Crystal, System, Method, Remark, Energy of the transition state relative to the gas-phase reactant [eV], "Energy of the transition state less that on the clean surface, both relative to the gas [eV]"
reaction Ru(chd)(CO)3* → Ru(chd)(CO)2* + CO* on Ru(10-15) precovered with 1.2 chd per nm², "1.69 nm² cell, chd: 1,3-cyclohexadiene", optB88-vdW//rev-vdW-DF2, the same calculation in rev-vdW-DF2 missed its lab check on clean surfaces' barriers, -3.47, 0.25